{"formula": "PdPtSi2", "sg": "P21/m", "case": "(011) surface", "xc": "RPBE", "remark": "on (011), nearest to Si", "DFT-RPBE H2 dissociation barrier starting from the gas-phase molecule [eV]": 0.52, "H2 dissociation TS energy (RPBE) [eV]": 0.52}
{"formula": "Ca3Sc8In3S16", "sg": "No. 12", "xc": "r2SCAN+rVV10", "G-modulus [GPa]": 38, "elastic modulus [GPa]": 94}
{"formula": "Ba2AgInTe4", "sg": "No. 121", "xc": "r2SCAN+rVV10", "V/N [A^3/atom]": 32.9}
{"formula": "CsRbNi18In16Sb4", "sg": "No. 160", "xc": "r2SCAN+rVV10", "V/N [A^3/atom]": 19.1}
{"formula": "Bi13O20", "sg": "No. 195", "case": "(111) surface", "xc": "r2SCAN meta-GGA", "remark": "may be polar", "E_surf [J/m^2]": 0.50}
{"formula": "Cs6Tl2YTe4F23", "sg": "No. 12", "xc": "r2SCAN+rVV10", "total magnetic moment per atom [μB/atom]": 0.00}
{"formula": "TaW2As", "sg": "P4/nmm", "xc": "r2SCAN meta-GGA", "V/N [A^3/atom]": 16.6}
{"formula": "Na2Sr2CaSnO6", "sg": "Fddd", "case": "interstitial H", "xc": "the study of a defect in DD-RSH-CAM (on r2SCAN's structures)", "DD-RSH-CAM donor ionization energy of interstitial hydrogen (level below EC) [eV]": 1.08, "DD-RSH-CAM acceptor ionisation energy of the defect, measured from the valence band edge [eV]": 4.88, "distance of the deepest charge transition level from the closer band edge, calculated with DD-RSH-CAM [eV]": 1.08}